Simulation summary

We ran r²SCAN+rVV10 on Al2SnTe4 (No. 15) and found that its density ρ is 5.07 g/cm3, its signed distance to the hull of all other phases (positive above) is 37 meV atom⁻¹ and its cohesive energy of the solid is 3.42 eV/atom.
When CeMgF6 (No. 148) is calculated with r²SCAN+rVV10, the density ρ is 4.07 g/cm3 and the cohesive energy of the solid is 5.34 eV/atom.